Simulation summary

- Gd7CoI12 in P1: r²SCAN+rVV10 (remark: without LO-TO splitting) highest-frequency Γ mode without LO–TO splitting 225 cm⁻¹
- SrGe2F6 in C2/c: r2SCAN (remark: without LO-TO splitting) highest-frequency Γ mode without LO–TO splitting 558 cm⁻¹
- TaBa₃NaO₆ in R3̄c: r2SCAN (remark: without LO-TO splitting) highest-frequency Γ mode without LO–TO splitting 697 cm⁻¹
- HfMnO₄ in P2/c: r²SCAN+U (remark: without LO-TO splitting) highest-frequency Γ mode without LO–TO splitting 762 cm⁻¹